DFT results

compound & case & functional & effective coordination number (ECN) of Ca & average first-shell bond length of Ca [Å] & effective coordination number (ECN) of Hf & average first-shell bond length of Hf [Å] & effective coordination number (ECN) of O & average first-shell bond length of O [Å] \\
\hline
polar orthorhombic (Pca21) HfO2 with Ca on 3.12% of the cation sites and compensating vacancies on 1.56% of the O sites & (001) film at -2% biaxial strain, one quasi-random Hf31CaO63 cell & r2SCAN+rVV10 & 5.9 & 2.271 & 6.7 & 2.112 & 3.4 & 2.113 \\